DFT results

Al2 B1 In1 N4 (Cm, monoclinic) by PBEsol -> ⟨d_NN⟩ (B site, 4-fold coordination) 1.694 Å
Al1 B1 In2 N4 (Pm, monoclinic) by PBE -> ⟨d_NN⟩ (B site, 4-fold coordination) 1.769 Å
Al3 B1 N6 Sc2 (Cm, monoclinic) by PBEsol -> ⟨d_NN⟩ (B site, 4-fold coordination) 1.811 Å
B3 In1 P2 Sb2 (Pm, monoclinic) by PBE -> ⟨d_NN⟩ (B site, 4-fold coordination) 2.110 Å